Simulation summary

clean wurtzite ZnO(10-10), surface Zn atom (bonded to 2 O, and to 2 Cl of the adsorbate; 1.4 Å above the adsorbate-free surface's top heavy atom) beside the adsorbed product of the step HfCl3* → HfCl2* + Cl* (earlier: HfCl4 dissociates at its bond to Cl), adsorbed at a surface density of 0.75 × 10¹⁴ per cm²
functional: r2SCAN+rVV10
remark: the product may have lower forms
d_Zn-O: 2.04 Å
shortest Zn(surface)–Cl(adsorbate) bond length: 2.25 Å
distance from Zn to its farthest bonded Cl neighbour in the adsorbate: 2.27 Å

H2O adsorbed on GaN(0001), with three F for every four top Ga atoms, coverage 0.95 per nm², intact
functional: r2SCAN+rVV10
remark: not checked against measurements; the slab has an unscreened polarization field; a bond of the surface opens
binding energy to the surface (negative if bound): -1.94 eV

vapor-phase elimination of atomic O from BrNO to give NBr
functional: CCSD(T)//ωB97X-D3(BJ)
remark: not checked against measurements
0 K bond dissociation energy: 5.43 eV

reaction Co(iPr-amd)2* + H* → Co(iPr-amd)* + HiPr-amd* on Si-terminated CoSi2(111), HiPr-amd: N,N'-diisopropylacetamidine, iPr-amd: N,N'-diisopropylacetamidinate
functional: RPBE//rev-vdW-DF2
remark: the path may rise further; the barrier may be far too high, as the path may not begin at the reactant's lowest pose; only an estimate, as no saddle converged
activation energy Ea (reference: reactants adsorbed separately): 0.73 eV

ZrO2:(Y,Nb) in the polar Pca2₁ phase, on 6.25% and 6.25% of cation sites respectively, (001) film, biaxial strain ε = +2%, one quasi-random cation arrangement in a Zr28Y2Nb2O64 cell
functional: PBEsol
remark: not checked against measurements
a-axis length: 5.367 Å
unit-cell parameter b: 5.160 Å
lattice parameter c: 5.021 Å

Si(001)-(2×1) surface terminated with hydrogen except at the reaction site, band of the antisymmetric stretch of H bonded to B and Si (mixed with the symmetric stretch of H bonded to B and Si; one mode per cell) at the reacting site after the step B2H6(g) → BH3* + BH3(g) (at the two atoms of one dimer (bare Si and bare Si)), slab model with a cell area of 2.4 nm²
functional: r2SCAN+rVV10
remark: not checked against measurements; this method's intensities are noisy on Si and Ge, and weak ones by twofold or more; the product may have lower forms
IR intensity per cell with the field normal to the surface: 1.4 km/mol

low-density a-InGaZnO4 (ρ = 5.53 g/cm³), Zn atom (bonded to 5 O; to 4 O without the defect; 3.97 Å from the defect) at an O vacancy (charge +2; the missing O was bonded to 2 In and 1 Ga; nearest metals In at 2.1 Å, In at 2.5 Å, Ga at 2.6 Å, Ga at 3.2 Å and Zn at 3.6 Å)
functional: r2SCAN
remark: not checked against measurements; a learned potential made the glass; includes a lasting rearrangement of the glass; without the cell's charged background, about 0.2 eV higher per unit of positive charge; with the core hole its sign may differ
initial-state Zn 1s core-level binding energy shift relative to the Zn average in the defect-free film: 0.04 eV
initial-state Zn 1s core-level binding energy shift relative to the same atom in the defect-free structure: 0.02 eV

In2O3 with an amorphous structure, In atom (neighbours O at 2.05, 2.14, 2.19, 2.20 and 2.54 Å; H at 1.86 Å; nearest metal In at 3.13 Å; 1.86 Å from the defect) at interstitial H (charge -1; as H on metal; nearest metals In at 1.9 Å, In at 1.9 Å, In at 2.7 Å, In at 2.7 Å and In at 3.4 Å)
functional: r2SCAN ΔSCF
remark: not checked against measurements; a learned potential made the glass; usually not the lowest form at this charge; includes a lasting rearrangement of the glass; without the cell's charged background, about 0.2 eV higher per unit of positive charge
XPS chemical shift ΔEb of the In 3d level relative to its mean in the defect-free film: -0.43 eV

zinc-blende InP (F-43m), Ta on In's site
functional: HSE06
upper limit of the stable charge-state range: 2 e
lowest stable defect charge state: 0.00 e

dissociation of an isolated InCl(PH3) molecule into In(PH3) and Cl⁻ upon capture of a free electron
functional: ωB97M-V//ωB97X-D3(BJ)
remark: not checked against measurements
thermochemical threshold at 0 K: 0.96 eV

gaseous W(CO)4(NCMe)⁺, doublet, cation of: (acetonitrile)tetracarbonyltungsten
functional: ωB97X-D3(BJ)
widest C–W–N angle: 163 °

amorphous indium gallium zinc oxide with an atomic ratio of In:Ga:Zn = 1:4:1, O atom (bonded to 1 In and 2 Ga at 1.84 to 2.07 Å), defect-free, melt-quenched sample 1
functional: r2SCAN with semicore states
remark: such values missed their lab check; a learned potential made the glass
¹⁷O quadrupole coupling constant (C_Q): 4.92 MHz

Nb- and N-doped o-Hf0.5Zr0.5O2 (Pca2₁), Nb on 12.5% of cation sites and N on 6.25% of anion sites, zero external stress, single Hf14Zr14Nb4O60N4 SQS cell, concerted ferroelectric switching by O migration across the cation layers via Pbcm
functional: PBEsol
remark: the same calculation in r2SCAN+rVV10 missed its lab check; real films switch at far lower fields
Ec,int from the path's maximum slope, forward direction: 15.4 MV/cm
intrinsic switching field from the maximum slope of the energy path, backward: 15.5 MV/cm

[Co(OH)2(H2O)4](aq) ⇌ [Co(OH)3(H2O)]⁻(aq) + 2 H2O + H⁺(aq)
functional: ωB97M-V/C-PCM//B3LYP-D4 with no outer waters and a literature proton hydration energy
remark: the same calculation in ωB97M-V/SMD missed its lab check
dissociation constant (pKa, 25 °C): 9.6

breakdown of CCCCC already adsorbed on Co/Si-terminated CoSi(100) into CCCC* and adsorbed C
functional: harmonic transition-state theory on r2SCAN+rVV10//rev-vdW-DF2
remark: the same calculation in rev-vdW-DF2 missed its lab check on barriers; the saddle has no imaginary mode on a rigid slab; the barrier may be too low, as DFT didn't follow the whole path; the slab's lower magnetic state isn't used
log10 of the forward rate constant in s⁻¹ at 200 °C: -1.3
log10 of the forward rate constant in s⁻¹ at 300 °C: 1.2
log10 of the forward rate constant in s⁻¹ at 400 °C: 3.0

RuAl(110) with 9.0 F per nm² on its terrace, etch step *AlF2 + *F → AlF3(g) (the Al is an adatom, and takes F from the terrace), in-plane supercell area: 1.00 nm2
functional: r2SCAN+rVV10
remark: other bonds change too; r2SCAN+rVV10's magnetism here may be an artefact
ZPE correction to Ea, referenced to the start of the path: -0.02 eV

an isolated pair of neutral F and S atoms, lowest electronic state found, spin-unrestricted
functional: scalar-relativistic r2SCAN
net unpaired electron count at an internuclear distance of 0.1 Å: 1
net unpaired electron count at an internuclear distance of 0.125 Å: 1
net unpaired electron count at an internuclear distance of 0.15 Å: 1
net unpaired electron count at an internuclear distance of 0.2 Å: 1
net unpaired electron count at an internuclear distance of 0.25 Å: 1
net unpaired electron count at an internuclear distance of 0.3 Å: 1

HfO2(-111) (monoclinic, fluorinated, F coverage 18.3 nm⁻²), O atom (bonded to C, and to Hf of the surface) of intact adsorbed HCOOH, adsorbed at a surface density of 0.76 × 10¹⁴ per cm²
functional: r2SCAN ΔSCF on r2SCAN+rVV10 geometries
remark: not checked against measurements; the surface is metastable, as it has a lower form; a bond of the surface opens
chemical shift ΔEb of the oxygen 1s binding energy relative to oxygen bonded to carbon in HCOOH vapour: 0.85 eV
initial-state contribution to the oxygen 1s chemical shift from oxygen bonded to carbon in HCOOH vapour: 2.48 eV
O 1s core-level shift minus its initial-state part, relative to O bonded to C in gas-phase HCOOH: -1.63 eV

α-quartz silicon(IV) oxide, silicon-site mercury, total magnetic moment 0 μB for q = 0 and 1 μB for q = -1, metastable configuration at q = 0
functional: DD-r2SCAN
acceptor ionization energy (0/-1): 3.55 eV
(0/-1) acceptor level below the conduction band: 7.03 eV

gas-phase reaction Mg(C5Me5)2 → Mg(C5Me5) + C5Me5
functional: ωB97M(2)//PBE0-D3(BJ)
remark: not checked against measurements
bond dissociation energy at 298 K (as an enthalpy): 308.7 kJ/mol

β-gallium sesquioxide, gallium-site lead, minimum-energy configuration at every charge state
functional: r2SCAN
remark: not checked against measurements
relaxation volume in charge state -1 with the Fermi level at the valence band maximum: 20.0 Å3
relaxation volume of the defect with charge -1, electron chemical potential at the CBM: 12.8 Å3
dE_f/dε_∥ ((001) biaxial strain, tension positive, charge state -1, EF = E_VBM): -352 meV/%
dE_f/dε (uniaxial stress ∥ [100], tensile ε > 0, q = -1, EF = E_VBM): -71 meV/%

La-doped polar orthorhombic Hf0.5Zr0.5O2 (Pca2₁) with La on 6.25% of cation sites and charge-compensating vacancies on 1.56% of O sites, film orientation (111), -1% biaxial strain, single quasi-random Hf15Zr15La2O63 supercell, lowest unconstrained path located for switching 32 formula units
functional: r2SCAN+rVV10
remark: not checked against measurements
ferroelectric switching barrier: 35.6 meV per formula unit

amorphous indium gallium zinc oxide with an atomic ratio of In:Ga:Zn = 5:1:3, O atom (neighbours Ga at 1.81 Å (which has 4 O), Zn at 1.92 Å (4 O), In at 2.11 Å (5 O); 2.8 Å from the defect) at an O vacancy (charge 0; the missing O was bonded to 2 In, 1 Ga and 1 Zn; nearest metals Ga at 1.8 Å, In at 2.1 Å, In at 2.1 Å, Zn at 2.5 Å and Ga at 3.5 Å), broadening of 1 eV, energy axis shifted so the ZnO peak matches experiment
functional: r2SCAN with a full core hole
remark: such values missed their lab check; a learned potential made the glass
O K-edge absorption onset at a cross section of 0.25 Mb: 531.87 eV
O K-edge XAS centroid (528–548 eV): 538.67 eV
oxygen K-edge absorption peak energy (1st of 3 peaks): 534.4 eV
O K-edge NEXAFS peak energy (2nd peak out of 3): 537.4 eV
O K-edge absorption peak energy (3rd of 3 peaks): 546.7 eV

hydroxylated α-Al2O3(0001), with 15.3 bridging OH per nm², surface O atom (bonded to Al, and to W of the adsorbate; 0.5 Å above the adsorbate-free surface's top heavy atom) beside the adsorbed product of the step O-H* + WF6 → O-WF5* + HF, coverage 0.73 per nm²
functional: r2SCAN ΔSCF on r2SCAN+rVV10 geometries
remark: its lab check passed, but had no case like this; the product may have lower forms
O 1s core ionization energy (relative to the vacuum level of the surface with no adsorbate, calibrated using one experimental peak): 535.73 eV
ΔBE(O 1s) vs. the substrate peak: 1.49 eV
initial-state component of the O 1s binding energy shift with respect to the substrate line: 2.02 eV
ΔBE_final(O 1s) vs. substrate peak: -0.53 eV

reaction AlH3(N(CH3)3)* → AlH3* + N(CH3)3* on Ir(111) precovered with 11.6 F per nm², periodic surface cell of 1.03 square nanometres
functional: rev-vdW-DF2
remark: this method missed its lab check on clean surfaces' barriers; only an estimate, as no saddle converged
apparent activation barrier, referenced to the gas-phase reactant: -3.80 eV

rutile-type TiO2 with 2 substitutional Al on the Ti sublattice and 1 vacancy on the O sublattice per 16-formula-unit cell, lowest arrangement found, (101) film strained 50% of the way to the lattice of MoO2, space group P1, the ideal rutile cell's axes, single domain at 0 K and fixed strain
functional: PBEsol
remark: the same calculation in r2SCAN+rVV10 missed its lab check; the rutile cell can't hold a distortion that may lower it; for one orientation of the dopants; the cell is polar, so this may be a frozen ferroelectric's response; undoped rutile TiO2 comes out much too soft
⟨εs⟩: 117
static dielectric constant εs normal to the film plane: 157
static k-value in the a direction: 92.4
b-axis static dielectric constant: 111
static εr along c: 147

HCHO/(2×2)-O/Ru(0001) with a quarter monolayer of hcp-site O, 0.99 intact molecules per nm²
functional: RPBE
remark: not checked against measurements
binding energy to the surface (negative if bound): -0.35 eV

reaction MoH(Cp)* → MoH* + (Cp)* on Si-terminated Mo3Si(110)
functional: rev-vdW-DF2
breaking Mo-C bond distance at the TS: 2.68 Å
modulus of the imaginary harmonic frequency of the transition structure on a rigid slab: 88 cm⁻¹
Q_ads^TS (Bader, net): -0.58 e
zero-point vibrational energy correction to the forward reaction barrier: -0.13 eV

an O vacancy in amorphous In-Ga-Zn oxide (In:Ga:Zn = 2:3:1), 174-atom sample no. 6, Fermi level at the conduction band minimum, against ½O2
functional: HSE06
remark: a learned potential made the glass; not checked against measurements
lowest defect formation energy over all sites, charge state +2: 2.14 eV
lowest defect formation energy over all sites, charge state 0: 2.49 eV

HfO2:Ce (Pca2₁, Ce on 12.5% of cation sites), (111) film, biaxial strain ε = 0%, one quasi-random cation arrangement in a Hf28Ce4O64 cell
functional: LDA
remark: not checked against measurements
a-axis length: 5.214 Å
unit-cell parameter b: 5.037 Å
lattice parameter c: 5.066 Å

gas-phase dissociative electron attachment e⁻ + SiCl3(NEt2) → SiCl2(NEt2) + Cl⁻
functional: ωB97M-V//ωB97X-D3(BJ)
remark: not checked against measurements
thermochemical threshold at 0 K: 1.24 eV

ZrO2 in the polar orthorhombic Pca2_1 structure with Ca replacing 3.12% of the cations and O vacancies on 1.56% (compensating) and 1.56% (uncompensated) of the O sites, zero pressure, one Zr31CaO62 SQS
functional: r2SCAN+rVV10
remark: not checked against measurements
tr(ε^S)/3 (static, relative): 25.5
orientationally averaged ε∞: 5.18
εaa(0) at fixed strain, a being the long axis: 21.4
b-axis static k value at fixed strain: 26.4
low-frequency dielectric constant along [001], the polar axis, at constant strain: 28.7